K2CO3 (P63/mmc): calculated and measured properties

Lattice constant a
- calculated, r²SCAN: 5.741 Å
- calculated, GGA-PBE: 5.787 Å
- experiment: 5.7 Å (α, 823 K)
- experiment: 5.66 Å (α, 773 K)

Lattice constant c
- calculated, GGA-PBE: 7.135 Å
- calculated, r²SCAN: 6.803 Å
- experiment: 7.31 Å (α, 823 K)